Calculated properties

| crystal | case | theory | wire-grid polarizer extinction ratio at 264 nm [dB] | transmittance of the wire-grid polariser at a wavelength of 264 nm [%] |
|---|---|---|---|---|
| jacobsite (MnFe2O4) | gap: HSE06, wavelength: 264, period: 106, width: 32, height: 160 | Meep, on r²SCAN+U with the gap of HSE06 | 18.7 | 46 |